Computed values

crystal & functional & energy relative to the Cc structure [meV/atom] \\
\hline
fluorite SiO$_{2}$ & non-SCC DFTB (tight binding) & 1589 \\